DFT results

crystal, symmetry, method, remark, formation energy referenced to the P42/mnm phases of VO2 and WO2 [meV/atom]
VW3O8, Immm, WC, doubtful: it includes the strain energy of another functional's geometry, -21.72